We ran DD-RSH-CAM on Ge on Ti's site in cubic SrTiO3 (Pm-3m) (remark: a further charge may be stable) and found that its only thermodynamically stable charge state is 0.00 e.
We ran r2SCAN ΔSCF on r2SCAN+rVV10 geometries on a surface Ge atom (bonded to 3 Ge, and to C of the adsorbate; 0.7 Å below the adsorbate-free surface's top heavy atom) beside intact adsorbed CO on unpassivated germanium (100) in the p(2×2) tilted-dimer structure (coverage 0.78 per nm²) (remark: a 3p hole stands in for the 3d one) and found that its binding energy Eb of the germanium 3d5/2 level with respect to the vacuum level of the surface without adsorbates (calibrated to one measured line) is 34.32 eV, its EB(Ge 3d5/2) − EB(substrate Ge 3d5/2) is 0.52 eV, its Ge 3d5/2 CLS in the initial-state approximation, relative to the substrate peak is 0.29 eV and its final-state term of ΔEB(Ge 3d5/2) relative to the substrate peak is 0.23 eV.
We ran optB88-vdW//rev-vdW-DF2 on the reaction Sc(Me-amd)Cp2(g) + 27/5 Al(CH3CH(CH2)CH3)3(g) → Al3Sc(s) + 12/5 AlCp(g) + 81/5 CH3C(CH2)CH3(g) + 2 HCN(g) + 53/5 H2(g) (Me-amd: N,N'-dimethylacetamidinate) (remark: this method missed its lab check, putting depositions too far uphill) and found that its reaction energy from total electronic energies is 19.93 eV, its ΔrG at 200 °C, pi = 1 bar for every gas is -0.35 eV, its ΔrG at 300 °C, pi = 1 bar for every gas is -3.92 eV and its ΔrG at 400 °C, pi = 1 bar for every gas is -7.50 eV.
We ran rev-vdW-DF2 on an ordered monolayer of the alcohol C4H10O (R-OH → RO* + H*, R = butyl, H* on a surface anion) on clean RuO2(110) (3.4 molecules per nm², 2 per cell) (remark: not checked against measurements; r2SCAN+rVV10's magnetism here may be an artefact) and found that its bare-substrate work function is 5.68 eV.
We ran r2SCAN on HSE06 geometries on F_O-W_Hf in HfZrO4 (No. 7) (polar orthorhombic phase, Hf and Zr in alternate (001) planes, charge +1, spin 1, on the O site with 2 Hf and 1 Zr at a mean 2.11 Å, about C1 symmetry, nucleus: Zr with 7 O at 2.03 to 2.29 Å, 3.38 Å from the atom with the most spin) (remark: hardly checked against measurements for such a metal; the isotropic part lacks core polarization; in a test radical the isotropic part was over 25% off the all-electron value) and found that its b(⁹¹Zr) (axial hf coupling, A∥ = a + 2b) is -0.36 MHz.
We ran ωB97M(2) with measured sublimation enthalpies and rev-vdW-DF2's formation energy of the solid on the reaction TaCp(CO)4(g) + 2 SiH3N(CH3)2(g) → TaSi2(s) + 2 CH3NCH2(g) + 5/2 C2H4(g) + 4 CO(g) + 3/2 H2(g) (remark: the same calculation in ωB97M-V missed its lab check) and found that its reaction enthalpy at 298 K is 4.01 eV.
When a surface Si atom (bonded to F and 2 Si, and to C of the adsorbate; 1.4 Å below the adsorbate-free surface's top heavy atom; one of 2 alike) beside reacted CF2 (inserted into a surface Si-Si bond) on fluorine-passivated Si(100)-2×1 surface with a single F on every dimer atom (coverage 0.85 per nm²) is calculated with r2SCAN+rVV10 (remark: other products may be lower), the length of the Si–F bond is 1.60 angstrom, the d_Si-Si is 2.34 angstrom and the Si–C bond length to the adsorbate is 1.94 angstrom.
When the first-order saddle point on the gas-phase ligand-exchange pathway from AlH2F + SiH4 to AlH3 + SiH3F (singlet path) is calculated with ωB97X-D3(BJ), the modulus of the imaginary frequency ω‡ is 306 cm^-1, the r_Al–Si (extra reactant–reactant bond) is 2.77 angstrom, the Mayer bond order of the additional Al–Si bond between the two reactants is 0.20 and the Σq_Hirshfeld (atoms of reactant 1) is -0.02 e.
When the gas-phase dissociation NbCl4(OiPr)⁻ → NbCl3(OiPr) + Cl⁻ is calculated with ωB97M-V//ωB97X-D3(BJ) (remark: not checked against measurements), the fragmentation energy at 0 K is 2.43 eV.
We ran LC-ωPBE-D3(BJ)/SMD//B3LYP-D4 on the aqueous cleavage of the Si-Ge bond of Si(GeH3)2(OH)-GeH3 (a cluster model of SiGe) by HF with H3O⁺ (3 further explicit waters, etchant at 1 mol/L, its parts already together, associative path) (remark: this method missed its lab check) and found that its complexation free energy at 25 °C (reactant complex minus separated reactants) is 17.0 kJ mol⁻¹, its ΔG‡(TS1) vs. separated reactants (Si–F formation + H transfer, 25 °C) is 39.5 kJ mol⁻¹, its Gibbs energy change from the separated reactants to the first intermediate (adduct) at 25 °C is 35.0 kJ mol⁻¹, its free-energy change from the separated reactants to the second transition state (Si–Ge bond scission accompanied by hydrogen transfer) at 25 °C is 127.2 kJ mol⁻¹, its relative free energy of the bond-cleaved second intermediate bearing a new group on its center (25 °C, sum of isolated reactants set to zero) is 107.9 kJ mol⁻¹ and its free energy of the product complex with respect to the isolated reactants at 25 °C is -65.7 kJ mol⁻¹.
When an N vacancy (charge -1; 1.3 Å into the GaN from the interface at the Ga face (0001) of GaN; nearest its centre are O at 0.3 Å, Ga at 2.0 Å and Ga at 2.0 Å) in a stack of SiO2/GaN (polar faces) is calculated with PBEsol on HSE06 geometries (remark: atoms' shifts narrowly missed their lab check; one small model of the interface; atoms move off their sites), the change in initial-state Ga 2p binding energy caused by the defect at one atom 3.6 Å from its centre is -0.94 eV.
When the adsorbed product of the step TiCl4 → TiCl3* + Cl* on clean Pd(111) (coverage 0.95 per nm²) is calculated with r2SCAN on r2SCAN+rVV10 geometries (remark: the product may have lower forms), the work function (WF) of the surface with the adsorbed species is 5.42 eV.
When the band of the symmetric C-H stretch of CH3 bonded to C (the lower in wavenumber of 2 such; one mode per cell) at the reacting site after the step ZnEt2 → ZnEt* + Et* on clean Ir(111) (1.0 nm² cell) is calculated with rev-vdW-DF2 (remark: not checked against measurements; the product may have lower forms), the infrared intensity I⊥ (per cell, field perpendicular to the surface plane) is 0.3 km/mol.
When Hf_Si near the o-phase Hf0.5Zr0.5O2(100)/amorphous SiO2 heterointerface (1.2 Å into the amorphous SiO2 from interface 2, at a site bonded to 4 O) is calculated with HISS (remark: one site in one model; its rebonding leaves an atom further out short of a bond; involves a charge at which the stack's own anions bond to each other; the same calculation in HSE06 missed its lab check), the Fermi energy, from the orthorhombic Hf0.5Zr0.5O2 VBM, at which charge states +2 and 0 are equally stable is 1.66 eV.
When the reaction Hf(OCH3)* + F* + CH3OH(g) → Hf(OCH3)2* + HF(g) at the added Hf atom (originally bonded to 6 F) on (100) surface of HfF4 with one extra HfF4 unit (1.52 nm² cell) is calculated with r2SCAN+rVV10 (remark: not checked against measurements), the ligand-uptake reaction energy is 0.06 eV.
When a Ga atom (neighbours O at 1.91, 1.93, 2.05, 2.07 and 2.13 Å; H at 1.62 Å; nearest metal In at 2.97 Å; 1.62 Å from the defect) at an O vacancy with one H 3.5 Å away (charge -1; as H on metal; the missing O was bonded to 3 In and 1 Ga; the metals nearest to the vacant site are In at 1.6 Å, In at 1.8 Å, In at 2.2 Å, Zn at 3.5 Å and Ga at 3.6 Å) in InGaZnO4 in the amorphous state is calculated with LAK on r2SCAN geometries (remark: such values missed their lab check; a learned potential made the glass; metals trap two of the electrons, and in HSE06 such forms are almost never as stable as charge +1; the sign means little, as η is near 1), the quadrupole interaction constant C_Q of the ⁷¹Ga nucleus is 19.5 MHz and the electric-field-gradient (EFG) asymmetry η is 0.98.
We ran RPBE on migration of Mg atoms through the bulk copper lattice (remark: the same calculation in r2SCAN missed its lab check) and found that its activation energy of diffusion, Ea, with any defect formation energy included is 1.55 eV.
We ran r2SCAN + defect scattering theory on the rearranged defect that replaces one Al with N in Al3Ni (No. 62) (remark: not checked against measurements) and found that its average residual resistivity per at.% over crystal directions, dilute limit is 54.0 μΩ cm per at.%, its Δρ0,a/c in the dilute limit is 56.0 μΩ cm per at.%, its b-axis residual resistivity per atomic percent in the dilute limit is 42.5 μΩ cm per at.% and its c-axis residual resistivity per atomic percent in the dilute limit is 63.6 μΩ cm per at.%.
We ran HSE06 on r2SCAN geometries on an O atom (bonded to 4 In; 3.87 Å from the defect) at an O vacancy holding two H (charge 0; as two H on metals; the missing O was bonded to 3 In and 1 Ga; nearest metals Ga at 1.8 Å, In at 2.3 Å, In at 2.4 Å, In at 2.5 Å and In at 3.6 Å) in In-Ga-Zn oxide (amorphous, 10:1:1 metal atomic ratio) (remark: such values missed their lab check; a learned potential made the glass; includes a lasting rearrangement of the glass) and found that its ¹⁷O quadrupolar coupling constant C_Q is -2.85 MHz.
When an O atom (bonded to 4 In at 2.05 to 2.23 Å) in amorphous indium zinc oxide with an atomic In:Zn ratio of 2:1 (defect-free, quenched sample 8) is calculated with DFT (r2SCAN) (remark: such values missed their lab check; a learned potential made the glass; the sign means little, as η is near 1), the ¹⁷O quadrupolar coupling constant C_Q is 1.85 MHz and the electric-field-gradient (EFG) asymmetry η is 0.94.
We ran RPBE-D3(0) on r2SCAN+rVV10 geometries on one S atom on free-standing monolayer h-BN with a four-atom hole (one N and its three neighbours) whose 6 rim atoms are replaced by O (remark: r2SCAN+rVV10 missed the one such barrier measured; a lower path may be missing; partly strain, at r2SCAN+rVV10's lattice constant) and found that its ETS for permeation (relative to the free atom) is 1.11 eV and its transition-state energy for passing through, relative to an adatom on the pristine sheet is 1.83 eV.
We ran LAK on r2SCAN geometries on an In atom (bonded to 5 O; to 6 O without the defect; 2.53 Å from the defect) at an O vacancy (charge +2; the missing O was bonded to 2 In and 2 Ga; nearest metals Ga at 2.2 Å, In at 2.4 Å, In at 2.5 Å, Ga at 3.0 Å and Ga at 3.3 Å) in In-Ga-Zn oxide (amorphous, 2:3:1 metal atomic ratio) (remark: such values missed their lab check, which had only other elements; a learned potential made the glass) and found that its ¹¹⁵In quadrupolar coupling constant C_Q is 310 MHz.
We ran optB88-vdW on rev-vdW-DF2 geometries on an ordered monolayer of the amine C12H27N (R-NH2 → RNH2*, R = dodecyl) on clean alpha-Al2O3 (1-102) (remark: this kind of calculation missed its lab check) and found that its optimal packing density in terms of energy per molecule, comparing 2.74 and 4.11 is 4.11 molecules/nm².
We ran r2SCAN+rVV10 on the etch step (*N)2(*NH)SiF + HF(g) + HF(g) → (*N)2SiF2 + *NH2 + HF(g) (HF breaking the Si-N back bond (to *NH), with a second HF as the proton's relay) on amorphous Si3N4 substrate covered with NH2 at 4.3 per nm² and NH at 4.3 per nm² (at the Si that starts bonded to F at 1.61, N at 1.70, N at 1.78 and N at 1.82 Å, whose 1.70 Å bond breaks, 1.16 nm² cell) (remark: this method missed its lab check on barriers; a higher saddle may lie on the way; its edge-sharing tetrahedra may be unusually reactive; one patch of a glass that a learned potential made; one site of one small amorphous model; the path runs on past a lower adduct; the saddle covers only a later part of the step; the surface is metastable, as it has a lower form) and found that its saddle-point energy relative to the separated-reactant asymptote is 0.54 eV.
When an O atom (bonded to 3 In and 1 Ga; 3.75 Å from the defect) at an O vacancy holding one H (charge +1; as H on metal; the missing O was bonded to 4 In; nearest metals In at 2.1 Å, In at 2.1 Å, In at 2.4 Å, In at 2.5 Å and Ga at 3.4 Å) in amorphous indium gallium oxide with an atomic In:Ga ratio of 2:1 is calculated with HSE06 on r2SCAN geometries (remark: such values missed their lab check; a learned potential made the glass), the ¹⁷O quadrupolar coupling constant C_Q is 2.10 MHz.
When a free-standing 0.41 nm thick (10-11) film of VSi2 (No. 180) (9 atomic layers, both faces Si-terminated and cut 0.60 Å above the next Si layer) is calculated with PBEsol on rescaled r2SCAN geometries (remark: this method missed its lab check on elements' work functions), the work function is 4.93 eV.
When an ordered monolayer of the thiol C6H6S (R-SH → RS* + H*, R = phenyl, H* on a surface anion) on clean GaN(10-10) is calculated with BEEF-vdW on rev-vdW-DF2 geometries (remark: not checked against measurements; a small difference, which magnifies errors), the ΔE_rxn per additional molecule for a coverage change from 2.43 to 3.04 nm⁻² (exothermic if negative) is -2.5 eV and the ΔE_rxn per additional molecule for a coverage change from 3.04 to 4.06 nm⁻² (exothermic if negative) is -2.4 eV.
When monoclinic (P21/c) HfO2 with Sr on 6.25% of the cation sites and Mo on 6.25% of the cation sites (stress-free, one quasi-random Hf28Sr2Mo2O64 cell) is calculated with r2SCAN+rVV10, the density (ρ) is 9.559 g/cc and the effective polar-mode frequency is 323 cm^-1.
When the reaction Ta((CH3)3CN)(N(CH3)2)3(NH3)* → Ta((CH3)3CN)(N(CH3)2)3* + NH3* on N-terminated ε-TaN(10-11) is calculated with harmonic transition-state theory on optB88-vdW//rev-vdW-DF2 (remark: the same calculation in rev-vdW-DF2 missed its lab check on barriers; a pose with a barely broken bond is lower), the log10 kf(200 °C) in s⁻¹ is 10.5, the log10 kf(300 °C) in s⁻¹ is 11.0 and the log10 kf(400 °C) in s⁻¹ is 11.4.
When the V_P defect in zincblende GaP (No. 216) (net spin 1 μB at charge +2 and 0 μB at charge +1) is calculated with DFT (r2SCAN) (remark: one charge is never the lowest (negative U); one charge would lose its carrier to a band; such energies were too low in their lab check), the Eem for electron capture at q = +2 (vertical, if radiative) is 1.49 eV and the optical ionization energy (vertical) for hole detrapping from charge +2 is 0.36 eV.
We ran r2SCAN+rVV10//rev-vdW-DF2 on the reaction SiHF2* → SiF2* + H* on Si-terminated ZrSi2(021) (axes c < a < b) (remark: not checked against measurements) and found that its reaction energy for separately adsorbed reactants and products is -0.47 eV.
We ran optB88-vdW//rev-vdW-DF2 on the SiH2Cl adsorbate on the Si termination of NbSi2(10-12) with an existing N(CH3)2 adlayer (3.9 N(CH3)2 nm⁻²) (1.53 nm² cell) (remark: the same calculation in rev-vdW-DF2 missed its lab check on clean surfaces) and found that its formation energy E_f with respect to gaseous SiH4, HCl and H2 is -1.35 eV and its change in adsorption energy relative to the clean surface (positive = weaker binding) is 0.25 eV.